Calculated properties

Mn3Cr(PO4)6 (R3) | r²SCAN | nearest neighbours (P–O): 1.52 Å | nearest neighbours (Cr–O): 1.79 Å | nearest neighbours (Mn–O): 1.85 Å
NbTe4 (P4/mcc, no. 124) | r²SCAN+rVV10 | nearest neighbours (Nb–Te): 2.89 Å
InSb3S6 (Cmc21) | r²SCAN+rVV10 | nearest neighbours (In–S): 2.42 Å | nearest neighbours (Sb–S): 2.46 Å
fresnoite-type Ba2TiGe2O8 (P4bm, no. 100) | r²SCAN | nearest neighbours (Ti–O): 1.69 Å | nearest neighbours (Ge–O): 1.71 Å | nearest neighbours (Ba–O): 2.72 Å